Calculations on gaseous Ir(O)H2⁻ (singlet, anion of: dihydridooxoiridium) with B2GP-PLYP-D3(BJ)//ωB97X-D3(BJ) yield a singlet–triplet electronic energy gap (ET − ES) of 0.35 eV.
With HSE06-D3(BJ)//r2SCAN+rVV10, we obtain for the reaction O-H* + MoCl5 → O-MoCl4* + HCl at a full inhibitor layer of aniline (bound by aniline + OH* → C6H6N* + H2O; 2.7 per nm²) on OH-terminated amorphous TiO2 (4.1 OH nm⁻²) (1.46 nm² supercell) (remark: not checked against measurements; one patch of a glass that a learned potential made) an energy of the separated products relative to the separated reactants of -0.51 eV.
Calculations on the decomposition of surface-bound CH2CHCHCH2O to surface-bound CH2CHCHCHO and hydrogen adatom on Ru(0001) with r2SCAN+rVV10//rev-vdW-DF2 (remark: the same calculation in rev-vdW-DF2 missed its lab check) yield a forward activation barrier from the adsorbed reactant of 0.48 eV.
Calculations on the vapor-phase conversion of Ta(CH3)3Cl2 and AlH3 into TaH(CH3)3Cl and AlH2Cl by exchange of ligands with collision-limit rate theory on PW6B95-D3(BJ)//ωB97X-D3(BJ) (remark: not checked against measurements; no saddle was found, and the real rate may be far lower) yield a log10 rate constant (upper bound, cm3 molecule-1 s-1, 100 °C, high-P limit) of -11.2, a log10 rate constant (upper bound, cm3 molecule-1 s-1, 200 °C, high-P limit) of -10.5, a log10 rate constant (upper bound, cm3 molecule-1 s-1, 300 °C, high-P limit) of -10.0 and a log10 rate constant (upper bound, cm3 molecule-1 s-1, 400 °C, high-P limit) of -9.7.
Calculations on the polar Pca2₁ phase of Hf0.5Zr0.5O2 with 18.8 cat.% Ga and compensating vacancies on 4.69% of O sites (relaxed lattice parameters and positions (zero stress), one Hf13Zr13Ga6O61 SQS, no configurational averaging) with DFT (PBEsol) yield an average low-frequency dielectric constant at constant strain of 24.3, a long-axis (a) static dielectric constant, strain-clamped of 22.2, an ε22^S (static) of 25.5 and a polar-axis (c) static dielectric constant, strain-clamped of 25.1.
With HSE06 + Boltzmann transport with a constant relaxation time, we obtain for NbS (space group No. 187) (cell and coordinates from the r²SCAN meta-GGA) (remark: the same calculation in r2SCAN missed its lab check on Hall coefficients for a constant mean free path) a low-field ordinary Hall constant at 295 K for a field applied along the a direction (positive if hole-like) of -0.834 ×10⁻¹⁰ m³/C, a weak-field ordinary Hall constant at 295 K for a c-axis field (positive if hole-like) of -1.94 ×10⁻¹⁰ m³/C and a directional mean of the ordinary Hall coefficient for ωcτ ≪ 1 at 295 K (RH < 0 for electrons) of -1.20 ×10⁻¹⁰ m³/C.
With HSE06 on r2SCAN geometries, we obtain for an H on metal at interstitial H (charge -1) in a-InGaZnO4 cooled at a rate of 3 × 10¹² K/s (remark: such values missed their lab check, which had only other elements; a learned potential made the glass; most sites include a lasting rearrangement of the glass; most sites probably have a lower form) a size of the quadrupole coupling C_Q of ²H (mean over the 5 sites where it's bonded to 1 In and 1 Zn) of 0.058 MHz, a size of the quadrupole coupling C_Q of ²H (mean over the 3 sites where it's bonded to 1 In and 2 Zn) of 0.035 MHz and a size of the quadrupole coupling C_Q of ²H (mean over the 4 sites where it's bonded to 2 Zn) of 0.048 MHz.
With B2GP-PLYP-D3(BJ)//ωB97X-D3(BJ), we obtain for the dissociation of RuCl2(CO) into RuCl(CO) and Cl in the gas phase (remark: not checked against measurements; a ground state's spin is unsure) a 0 K bond dissociation energy of 3.34 eV.
Calculations on an O atom (bonded to 2 Ga and 1 Zn; 3.73 Å from the defect) at an O vacancy holding one H (charge -1; as H on metal; the missing O was bonded to 1 Ga and 3 Zn; nearest metals Ga at 1.6 Å, Zn at 1.6 Å, Ga at 2.0 Å, Ga at 3.2 Å and Ga at 3.3 Å) in non-crystalline In–Ga–Zn oxide with [In]:[Ga]:[Zn] = 1:3:2 with LAK on r2SCAN geometries (remark: such values missed their lab check; a learned potential made the glass; it may ionize in a larger cell; metals trap two of the electrons, and in HSE06 such forms are almost never as stable as charge +1) yield a ¹⁷O quadrupolar coupling constant C_Q of 4.87 MHz.
Calculations on the elementary step CH3NCH2* + O* → CH3NCH* + OH* on Mo(111) with rev-vdW-DF2 (remark: not checked against measurements) yield a ΔE_rxn (species adsorbed separately) of 0.50 eV.
Calculations on a free-standing (100) film of 8 cation layers cut from tetragonal (P42/nmc) HfO2 (indexed on a 3.6 × 3.6 × 5.2 Å cell, with 5 H2O taken up on each face per 37 Å² cell) with r2SCAN on r2SCAN+rVV10 geometries (remark: the same calculation in r2SCAN+rVV10 missed its lab check; it may have no barrier to the lower form; rough, as the bare film leaves this phase; only metastable) yield a total-energy change on adsorption per H2O added to the pristine slab (negative if stabilizing) of -0.993 eV.
Calculations on a neutral B atom interacting with a second neutral B atom in vacuum (Φ = V/VC, with VC the bare-nucleus Coulomb repulsion, lowest electronic state found) with scalar-relativistic r2SCAN (remark: not checked against measurements) yield a screening function φ(0.6 Å) of 0.0868, a screening function φ(0.7 Å) of 0.0664, a screening function φ(0.8 Å) of 0.0491, a screening function φ(0.9 Å) of 0.0339, a screening function φ(1 Å) of 0.0202 and a screening function φ(1.1 Å) of 0.00689.